Computed values

Be2HgZnSeTe3 in Pmm2 | r²SCAN | theoretical band gap 1.37 eV
BaMg₂Sn₂(100) in P4/nmm, No. 129, film thickness 4.9 Å | GGA-PBEsol | surface energy 0.70 J/m²
Sr₂MgSb₂ in Cmc2₁, No. 36 | HSE | theoretical band gap 1.42 eV
BaIn₂As₂ in P2/m, No. 10, Se_As defect (site 2 of 4), 1 out of 16 | HSE | theoretical widest gap near the Fermi level 0.478 eV | theoretical gap between filled and empty levels 0.000 eV
Pb₃SnTe₃S in Cm, No. 8 | r²SCAN | density 7.332 g/cm³ | mean distance to the nearest neighbour 3.002 Å | lattice constant a 29.51 Å | lattice constant b 4.496 Å | lattice constant c 7.914 Å | β of the conventional cell 94.73 °
RbCl₃ in R3̄m, No. 166, F_Cl defect (2-fold site), F doping level: 4.17% | r²SCAN (remark: doubtful: the cells may differ in a second way, such as a distortion that only some of them made, so their differences needn't come from the stated change) | lattice constant a 5.325 Å | lattice constant c 20.58 Å | change in volume per atom -4.231 %
La2CoAg in P21/m, (010) surface, 11.1 Å film | GGA-PBEsol | surface energy 0.95 J/m²
Sn₄Ge₃Si₅ in Pm, No. 6, Siᵢ (q = 0) defect, 24-site supercell, all Δμ = 0 relative to the elemental phases | r²SCAN-L (remark: doubtful: it includes the strain energy of another functional's geometry) | formation energy 3.03 eV
ScTiCo₂(110) in Fm3̄m, No. 225, film thickness 4.3 Å | optPBE-vdW | net magnetic moment 0.00 μB per atom
Co₂PtTe₆(112̄0) in P3̄1m, No. 162, film thickness 10.0 Å | EV93 | density of states within about 0.2 eV of the Fermi level 0.759 states/eV per atom
HgPtCl₆ in C2/m, No. 12, 2D form, 2-layer stack | SCAN+rVV10 | electron affinity 5.40 eV
Hf₃Ti₂Se₁₀ in P3̄m1, No. 164, N_Se defect (site 3 of 5), 1 out of 30 | r²SCAN+D3(BJ) (remark: doubtful) | substitution energy 0.75 eV